Simulation summary

According to GGA-PBE, V6CdGe (Pm-3, no. 200) (remark: doubtful) has a density of states within about 0.4 eV of the Fermi level of 1.407 states/eV per atom.

According to BLYP, Ti4TaSiGe6 (P2) has a density of states within about 0.4 eV of the Fermi level of 0.554 states/eV per atom.

At the GGA-PBEsol level, a neutral Zr vacancy in Zr2InC MAX phase (P63/mmc) (32-atom cell) shows a density of states within about 0.4 eV of the Fermi level of 0.482 states/eV per atom.

According to GGA-PBEsol, a neutral nitrogen vacancy (site 3 of 4) in TiNb7N8 (Pmm2, no. 25) (32-atom cell) has a density of states within about 0.4 eV of the Fermi level of 0.320 states/eV per atom.

According to BLYP, a neutral hafnium vacancy (next to 6 N) in Hf3CN2 (P-3m1, no. 164) (24-atom cell) has a density of states within about 0.4 eV of the Fermi level of 0.167 states/eV per atom.

According to GGA-PBE, delafossite PdCoO2 (R-3m) has a density of states within about 0.4 eV of the Fermi level of 0.340 states/eV per atom.

At the GGA-PBE level, C substituting for N (next to 3 Hf and 3 Zr) in HfZrN2 (C2/m) (6.25% C) shows a density of states within about 0.4 eV of the Fermi level of 0.315 states/eV per atom.

According to r²SCAN, WAsI (Pm, no. 6) has a density of states within about 0.4 eV of the Fermi level of 0.449 states/eV per atom.

At the GGA-PBEsol level, a neutral Si-on-Ge antisite in Si4C3Ge (P-4m2) (32-atom cell) shows a density of states within about 0.4 eV of the Fermi level of 0.175 states/eV per atom.

At the DFT-LDA level, WMoIrCu5 (Amm2, no. 38) shows a density of states within about 0.4 eV of the Fermi level of 0.708 states/eV per atom.

At the GGA-PBEsol level, niobium incorporated on the tantalum sublattice in TaSiC2 (P3m1, no. 156) (1 in 9) shows a density of states within about 0.4 eV of the Fermi level of 0.412 states/eV per atom.

At the r²SCAN level, β′-MgAg shows a density of states within about 0.4 eV of the Fermi level of 0.269 states/eV per atom.

According to DFT-LDA, C substituting for N in rock-salt ZrN (Fm-3m) (6.25% C) has a density of states within about 0.4 eV of the Fermi level of 0.314 states/eV per atom.

At the rSCAN level, K substituting for La (site 1 of 2) in LaY (P3m1) (12.5% K) shows a density of states within about 0.4 eV of the Fermi level of 1.490 states/eV per atom.

According to WC, Mo6AlSi (Pm-3, no. 200) has a density of states within about 0.4 eV of the Fermi level of 0.479 states/eV per atom.

At the GGA-PBE level, TiW2SnS8 (C2/m, no. 12) shows a density of states within about 0.4 eV of the Fermi level of 0.416 states/eV per atom and a highest zone-centre vibration of the computed cell of 362.2 cm⁻¹.